| Crystal | Case | Functional | Remark | Result |
|---|---|---|---|---|
| amorphous GeS2 | reaction Ge-S + HBr → Ge-Br + H-S of one molecule with one Ge-S bond, at one 2.35 Å bond picked for a low transition state, with the attacked Ge bonded to 2 S, and the leaving S to 2 Ge at an angle of 83° to the bond | PBE0-D3(BJ) on r2SCAN+rVV10 geometries | barely checked against measurements; a learned potential made the glass; probably about 0.2 eV too low, to judge by coupled cluster on molecules | saddle-point energy (isolated molecule + pristine glass taken as zero) -0.24 eV |
| a-SiOₓ (x = 1.5, Si₄₄O₆₆ model) | reaction Si-O + NH3 → Si-NH2 + H-O of one molecule with one Si-O bond, 3 typical bonds, averaged | rev-vdW-DF2 on r2SCAN+rVV10 geometries | barely checked against measurements; the glass is a bond-switching model; probably about 0.2 eV too low, to judge by coupled cluster on molecules | saddle-point energy (isolated molecule + pristine glass taken as zero) 1.75 eV |
| densified a-SiO₂ | reaction Si-O + NH3 → Si-NH2 + H-O of one molecule with one Si-O bond, one bond selected for low E_TS, r = 1.65 Å, CN(attacked Si) = 4 O, CN(leaving O) = 2 Si, θ(Si–O–Si) = 123° | PBE0-D3(BJ) on r2SCAN+rVV10 geometries | barely checked against measurements; the glass is a bond-switching model; probably about 0.2 eV too low, to judge by coupled cluster on molecules | saddle-point energy (isolated molecule + pristine glass taken as zero) 0.21 eV; barrier to reaction from the molecule's energetically most favourable state beside the bond 0.87 eV |
| Si(111) with a single hydrogen atom chemisorbed on each first-layer silicon atom | etch step (*Si)3SiH + Br(g) → (*Si)3Si• + HBr(g) (Br• taking H), in-plane cell area of 1.15 nm² | RPBE//r2SCAN+rVV10 | r2SCAN+rVV10 missed its lab check on barriers; a barrierless path may exist; semilocal DFT tends to lower or remove radicals' barriers; the saddle may be that of another motion; without the halogen atom's spin-orbit coupling | TS energy relative to isolated reactants -0.60 eV |
| clean InN(0001)-(2×2) with In adatoms | reaction Si2H6(g) → SiH3* + SiH3* (dissociative adsorption; SiH3 goes to the In adatom and SiH3 to the In rest atom) at an adatom and the nearest rest atom (bare In and bare In), surface supercell of 1.30 nm² | RPBE//r2SCAN+rVV10 | r2SCAN+rVV10 missed its lab check on barriers; a lower path may exist; its electronic state is in doubt | E_TS relative to separated reactants 1.06 eV; barrier for the reverse reaction 1.25 eV |
| Ge(100)-(2×1):Br with one Br on each dimer atom | etch step (*Ge)2(*GeBr)GeBr + Br(g) → Ge-Br-Ge, with the radical bridging the two atoms whose bond has parted (Br• breaking the Ge-Ge dimer bond), cell area 1.28 nm² | RPBE//r2SCAN+rVV10 | r2SCAN+rVV10 missed its lab check on barriers; a barrierless path may exist; semilocal DFT tends to lower or remove radicals' barriers; the saddle may be that of another motion; without the halogen atom's spin-orbit coupling | transition state energy with respect to the separated reactants 0.34 eV |
| Si₄₀C₄₄H₆₀ model of a-SiC:H at 42 at% H | reaction Si-CH3 + CH3OH → Si-OCH3 + CH4 of one molecule with one Si-CH3 bond, at one 1.85 Å bond chosen for a low-lying TS, where the attacked Si has 4 C neighbors and the leaving C has 3 H and 1 Si, at 105°, 111° and 116° to the bond | rev-vdW-DF2 on r2SCAN+rVV10 geometries | barely checked against measurements; the glass is a bond-switching model; probably about 0.2 eV too low, to judge by coupled cluster on molecules | saddle-point energy (isolated molecule + pristine glass taken as zero) 1.61 eV; barrier to reaction from the molecule's energetically most favourable state beside the bond 1.39 eV |
| Al₂SiO₅ in non-crystalline form | reaction Al-O + H2 → Al-H + H-O of one molecule with one Al-O bond, for one representative 1.74 Å Al–O bond, attacked Al coordinated by 4 O, leaving O by 3 Al, at 100° and 129° to the breaking bond | rev-vdW-DF2 on r2SCAN+rVV10 geometries | barely checked against measurements; a learned potential made the glass; other bonds change too; probably about 0.2 eV too low, to judge by coupled cluster on molecules; the search is unsure in glasses with a metal; the attacked bond doesn't fully break; a higher saddle may lie on the way | saddle-point energy (isolated molecule + pristine glass taken as zero) 2.54 eV; barrier to reaction from the molecule's energetically most favourable state beside the bond 1.35 eV |
| amorphous HfAl2O5 | reaction Hf-O + NH3 → Hf-NH2 + H-O of one molecule with one Hf-O bond, mean over 2 typical bonds | r2SCAN+rVV10 | barely checked against measurements; a learned potential made the glass; probably about 0.2 eV too low, to judge by coupled cluster on molecules; the search is unsure in glasses with a metal; the molecule may have easier ways to react; at some sites the attacked bond doesn't fully break | saddle-point energy (isolated molecule + pristine glass taken as zero) 2.41 eV |
| GeSe in non-crystalline form | reaction Ge-Ge + NH3 → Ge-NH2 + H-Ge of one molecule with one Ge-Ge bond, minimum from a search over such bonds | rev-vdW-DF2 on r2SCAN+rVV10 geometries | barely checked against measurements; a learned potential made the glass; probably about 0.2 eV too low, to judge by coupled cluster on molecules | saddle-point energy (isolated molecule + pristine glass taken as zero) 1.17 eV |
| BPSG oxide with atomic ratios B/Si = 3/14 and P/Si = 2/14 (simulation cell Si₂₈B₆P₄O₇₅) | reaction Si-O + H2S → Si-SH + H-O of one molecule with one Si-O bond, one typical bond, r = 1.62 Å, θ(Si–O–Si) = 143°, nearest neighbors of attacked Si: 4 O, of leaving O: 2 Si | r2SCAN+rVV10 | barely checked against measurements; the glass is a bond-switching model; probably about 0.2 eV too low, to judge by coupled cluster on molecules | saddle-point energy (isolated molecule + pristine glass taken as zero) 2.10 eV; barrier to reaction from the molecule's energetically most favourable state beside the bond 1.73 eV |
| (010)-oriented β-Ga₂O₃ with a hydroxylated surface, 5.8 terminal and 5.8 bridge-bonded OH per nm² | reaction O-H* + WF6 → O-WF5* + HF (first ligand exchange), surface supercell of 1.37 nm² | HSE06-D3(BJ)//r2SCAN+rVV10 | r2SCAN+rVV10 missed its lab check on barriers; a higher saddle may lie on the way; a lower path may exist | E_TS relative to separated reactants -0.44 eV; backward barrier from an intermediate 0.81 eV; ΔE‡_overall, largest rise from any state to a subsequent one, desorption step included 0.58 eV |